Relaxed structures from a DFT study of monolayer PtSe2 on a polar monolayer of α-In2Se3-type In2Te3; 2×2 on √3×√3 cells, rotated by 30°, the polar layer strained to fit

They can include metastable forms, forms that only their symmetry keeps from distorting, and reference structures, such as a clean host or a free molecule. Many lattices were held, and may come from another functional.

A free-standing sheet (2 In and 3 Te atoms), relaxed in r2SCAN+rVV10:
5
Lattice="3.6872 -2.1288 0 3.6872 2.1288 0 0 0 22" pbc="T T F"
Te 0 0 7.286
In 2.458 0 8.684
Te 2.458 0 11.401
In 4.916 0 13.22
Te 0 0 14.714

A free-standing sheet (2 In and 3 Te atoms), relaxed in rev-vdW-DF2:
5
Lattice="3.7128 -2.1436 0 3.7128 2.1436 0 0 0 22" pbc="T T F"
Te 0 0 7.256
In 2.475 0 8.672
Te 2.475 0 11.417
In 4.95 0 13.234
Te 0 0 14.743

A free-standing sheet (6 In, 4 Pt, 8 Se and 9 Te atoms), loosely relaxed in rev-vdW-DF2:
27
Lattice="6.4307 -3.7128 0 6.4307 3.7128 0 0 0 28" pbc="T T F"
Te 8.57 -2.473 7.222
Te 6.434 1.24 7.222
Te 10.718 1.233 7.222
In 0 0 8.643
In 4.287 0 8.632
In 8.574 0 8.641
Te 0 0 11.397
Te 4.287 0 11.377
Te 8.574 0 11.392
In 2.143 -1.238 13.202
In 6.431 -1.238 13.202
In 4.288 2.476 13.202
Te 4.285 -2.465 14.724
Te 2.153 1.234 14.724
Te 6.423 1.231 14.724
Se 7.491 -1.848 18.079
Se 4.287 0 18.063
Se 10.716 -0.015 18.079
Se 7.516 1.862 18.079
Pt 3.223 -1.859 19.405
Pt 0 0 19.406
Pt 6.429 0.008 19.405
Pt 3.209 1.851 19.405
Se 5.369 -1.851 20.74
Se 2.143 -0.011 20.74
Se 8.574 0 20.737
Se 5.349 1.862 20.74

A free-standing sheet (6 In, 4 Pt, 8 Se and 9 Te atoms), loosely relaxed in rev-vdW-DF2:
27
Lattice="6.4307 -3.7128 0 6.4307 3.7128 0 0 0 28" pbc="T T F"
Te 0 0 7.208
Te 4.287 0 7.249
Te 8.574 0 7.206
In 6.447 -1.246 8.637
In 10.717 -1.22 8.637
In 8.559 2.465 8.637
Te 2.159 -1.229 11.388
Te 6.416 -1.229 11.388
Te 4.287 2.458 11.388
In 8.539 -2.453 13.201
In 10.717 1.196 13.201
In 6.467 1.257 13.201
Te 4.287 0 14.65
Te 0 0 14.756
Te 8.574 0 14.767
Se 7.5 -1.86 18.043
Se 10.723 0 18.043
Se 7.5 1.86 18.043
Se 4.287 0 18.075
Pt 9.644 -1.853 19.382
Pt 0 0 19.38
Pt 6.435 0 19.382
Pt 9.644 1.853 19.382
Se 5.359 -1.856 20.715
Se 2.144 0 20.715
Se 8.574 0 20.718
Se 5.358 1.856 20.715

A free-standing sheet (6 In, 4 Pt, 8 Se and 9 Te atoms), relaxed in r2SCAN+rVV10:
27
Lattice="6.3864 -3.6872 0 6.3864 3.6872 0 0 0 28" pbc="T T F"
Te 2.131 -1.228 7.192
Te 6.385 -1.228 7.192
Te 4.258 2.456 7.192
In 8.513 -2.457 8.59
In 6.389 1.23 8.59
In 10.644 1.226 8.59
Te 8.5 -2.449 11.309
Te 6.401 1.238 11.309
Te 10.644 1.212 11.309
In 4.258 0 13.067
In 0 0 13.158
In 8.515 0 13.157
Te 2.156 -1.213 14.626
Te 6.359 -1.213 14.626
Te 4.257 2.426 14.626
Se 7.462 -1.848 18.135
Se 4.258 0 18.125
Se 10.642 0.012 18.135
Se 7.441 1.836 18.135
Pt 3.189 -1.84 19.458
Pt 0 0 19.46
Pt 6.385 -0.005 19.458
Pt 3.198 1.845 19.458
Se 5.315 -1.847 20.787
Se 2.129 0.008 20.787
Se 8.515 0 20.786
Se 5.329 1.84 20.787

A free-standing sheet (6 In, 4 Pt, 8 Se and 9 Te atoms), loosely relaxed in rev-vdW-DF2:
27
Lattice="6.4307 -3.7128 0 6.4307 3.7128 0 0 0 28" pbc="T T F"
Te 2.146 -1.237 7.175
Te 6.429 -1.236 7.175
Te 4.287 2.473 7.175
In 0 0 8.683
In 4.287 0 8.689
In 8.574 0 8.684
Te 8.571 -2.474 10.502
Te 6.434 1.24 10.502
Te 10.718 1.234 10.502
In 8.571 -2.474 13.251
In 6.433 1.24 13.251
In 10.719 1.234 13.251
Te 2.152 -1.234 14.673
Te 6.424 -1.232 14.673
Te 4.286 2.466 14.673
Se 7.515 -1.862 18.14
Se 4.287 0 18.125
Se 10.716 0.014 18.14
Se 7.491 1.848 18.14
Pt 3.211 -1.851 19.466
Pt 0 0 19.468
Pt 6.429 -0.007 19.466
Pt 3.222 1.858 19.466
Se 5.351 -1.861 20.801
Se 2.143 0.009 20.801
Se 8.574 0 20.797
Se 5.367 1.852 20.801

A free-standing sheet (6 In, 4 Pt, 8 Se and 9 Te atoms), loosely relaxed in rev-vdW-DF2:
27
Lattice="6.4307 -3.7128 0 6.4307 3.7128 0 0 0 28" pbc="T T F"
Te 0 0 7.167
Te 4.287 0 7.182
Te 8.574 0 7.167
In 8.569 -2.473 8.682
In 6.435 1.24 8.682
In 10.718 1.232 8.682
Te 6.436 -1.24 10.499
Te 10.717 -1.232 10.499
Te 8.57 2.472 10.499
In 6.455 -1.251 13.248
In 10.718 -1.209 13.248
In 8.55 2.461 13.248
Te 4.287 0 14.606
Te 0 0 14.699
Te 8.574 0 14.702
Se 7.501 -1.859 18.108
Se 4.287 0 18.135
Se 10.721 0 18.108
Se 7.501 1.859 18.108
Pt 9.644 -1.853 19.446
Pt 0 0 19.443
Pt 6.434 0 19.446
Pt 9.644 1.853 19.446
Se 5.359 -1.856 20.777
Se 2.144 0 20.777
Se 8.574 0 20.783
Se 5.359 1.856 20.777

A free-standing sheet (6 In, 4 Pt, 8 Se and 9 Te atoms), relaxed in r2SCAN+rVV10:
27
Lattice="6.3864 -3.6872 0 6.3864 3.6872 0 0 0 28" pbc="T T F"
Te 8.514 -2.457 7.164
Te 6.388 1.23 7.164
Te 10.644 1.228 7.164
In 6.388 -1.231 8.658
In 10.644 -1.227 8.658
In 8.513 2.457 8.658
Te 0 0 10.488
Te 4.258 0 10.457
Te 8.515 0 10.487
In 0 0 13.21
In 4.258 0 13.169
In 8.515 0 13.208
Te 4.257 -2.437 14.596
Te 2.147 1.219 14.596
Te 6.369 1.218 14.596
Se 7.441 -1.836 18.171
Se 4.258 0 18.16
Se 10.643 -0.012 18.171
Se 7.462 1.849 18.171
Pt 3.198 -1.845 19.494
Pt 0 0 19.496
Pt 6.385 0.005 19.494
Pt 3.19 1.84 19.494
Se 5.328 -1.84 20.823
Se 2.129 -0.007 20.823
Se 8.515 0 20.821
Se 5.316 1.847 20.823

A free-standing sheet (6 In, 4 Pt, 8 Se and 9 Te atoms), relaxed in rev-vdW-DF2:
27
Lattice="6.4307 -3.7128 0 6.4307 3.7128 0 0 0 28" pbc="T T F"
Te 2.147 -1.235 7.236
Te 6.427 -1.236 7.236
Te 4.287 2.471 7.236
In 8.569 -2.472 8.652
In 6.436 1.24 8.652
In 10.717 1.232 8.652
Te 8.544 -2.455 11.403
Te 10.715 1.201 11.403
Te 6.463 1.253 11.403
In 4.287 0 13.103
In 0 0 13.268
In 8.574 0 13.277
Te 2.192 -1.206 14.736
Te 6.38 -1.212 14.736
Te 4.29 2.418 14.736
Se 4.287 0 18.049
Se 7.518 -1.862 18.062
Se 10.715 0.016 18.062
Se 7.49 1.846 18.062
Pt 3.209 -1.851 19.389
Pt 0 0 19.388
Pt 6.429 -0.008 19.389
Pt 3.223 1.859 19.389
Se 5.349 -1.863 20.723
Se 2.142 0.012 20.723
Se 8.574 0 20.722
Se 5.37 1.851 20.723

A free-standing sheet (6 In, 4 Pt, 8 Se and 9 Te atoms), relaxed in rev-vdW-DF2:
27
Lattice="6.4307 -3.7128 0 6.4307 3.7128 0 0 0 28" pbc="T T F"
Te 8.574 -2.474 7.19
Te 6.432 1.238 7.19
Te 10.718 1.237 7.19
In 6.433 -1.24 8.701
In 10.718 -1.234 8.701
In 8.571 2.474 8.701
Te 0 0 10.53
Te 4.287 0 10.491
Te 8.574 0 10.529
In 4.287 0 13.232
In 0 0 13.283
In 8.574 0 13.282
Te 4.287 -2.449 14.687
Te 2.167 1.225 14.687
Te 6.408 1.224 14.687
Se 7.491 -1.847 18.121
Se 4.287 0 18.108
Se 10.715 -0.015 18.121
Se 7.517 1.862 18.121
Pt 3.222 -1.858 19.448
Pt 0 0 19.448
Pt 6.429 0.007 19.448
Pt 3.21 1.851 19.448
Se 5.368 -1.852 20.782
Se 2.143 -0.01 20.782
Se 8.574 0 20.78
Se 5.351 1.862 20.782

A free-standing sheet (2 In and 3 Te atoms), relaxed in optB86b-vdW:
5
Lattice="3.7097 -2.1418 0 3.7097 2.1418 0 0 0 22" pbc="T T F"
Te 0 0 7.26
In 2.473 0 8.675
Te 2.473 0 11.418
In 4.946 0 13.231
Te 0 0 14.739

A free-standing sheet (6 In, 4 Pt, 8 Se and 9 Te atoms), relaxed in optB86b-vdW:
27
Lattice="6.4254 -3.7097 0 6.4254 3.7097 0 0 0 28" pbc="T T F"
Te 2.146 -1.234 7.239
Te 6.421 -1.235 7.239
Te 4.284 2.469 7.239
In 8.562 -2.47 8.655
In 6.431 1.239 8.655
In 10.709 1.231 8.655
Te 8.537 -2.453 11.402
Te 10.707 1.2 11.402
Te 6.458 1.253 11.402
In 4.284 0 13.1
In 0 0 13.264
In 8.567 0 13.274
Te 2.19 -1.206 14.73
Te 6.375 -1.21 14.73
Te 4.286 2.416 14.73
Se 4.284 0 18.044
Se 7.512 -1.86 18.057
Se 10.706 0.016 18.057
Se 7.484 1.844 18.057
Pt 3.206 -1.849 19.385
Pt 0 0 19.384
Pt 6.424 -0.008 19.385
Pt 3.221 1.857 19.385
Se 5.344 -1.862 20.72
Se 2.141 0.012 20.72
Se 8.567 0 20.718
Se 5.366 1.85 20.72

A free-standing sheet (6 In, 4 Pt, 8 Se and 9 Te atoms), relaxed in optB86b-vdW:
27
Lattice="6.4254 -3.7097 0 6.4254 3.7097 0 0 0 28" pbc="T T F"
Te 8.567 -2.473 7.194
Te 6.426 1.237 7.194
Te 10.709 1.236 7.194
In 6.428 -1.239 8.703
In 10.71 -1.233 8.703
In 8.564 2.472 8.703
Te 0 0 10.53
Te 4.284 0 10.491
Te 8.567 0 10.529
In 4.284 0 13.229
In 0 0 13.28
In 8.567 0 13.278
Te 4.283 -2.447 14.683
Te 2.165 1.224 14.683
Te 6.403 1.223 14.683
Se 7.484 -1.845 18.114
Se 4.284 0 18.102
Se 10.707 -0.015 18.114
Se 7.511 1.861 18.114
Pt 3.22 -1.857 19.443
Pt 0 0 19.443
Pt 6.424 0.007 19.443
Pt 3.207 1.85 19.443
Se 5.363 -1.851 20.777
Se 2.141 -0.01 20.777
Se 8.567 0 20.775
Se 5.347 1.86 20.777
